We ran HISS+SOC on Ga5Al3N7As (P3m1) and found that its calculated band gap is 0.0 eV.

We ran MACE-MPA-0 (machine-learned potential) on HfAl2Mn3 (P4/mmm) ([100], [001] shear strain component = +1.8%) and found that its lowest zone-center optical phonon frequency (negative if imaginary) is 107.2 cm⁻¹.